First-principles data

Task: estimate the r2SCAN result for B2 iron monosilicide (+2% biaxial strain in (110), no Poisson relaxation) (remark: doubtful: the average over energy may be far from the value at the Fermi level itself, and can even change the other way).
Answer: N(E) within ~0.2 eV of EF 0.279 states/eV per atom

Q: What does r2SCAN give for cubic Bi2Pt (Fm-3m)?
A: The N(E) within ~0.2 eV of EF is 0.342 states/eV per atom, the G_Hill is 24.83 GPa, the Young's modulus (Voigt–Reuss–Hill average) is 68.47 GPa, the elastic tensor component C11 is 151.8 GPa, the elastic tensor component C12 is 65.24 GPa and the elastic tensor component C44 is 16.81 GPa.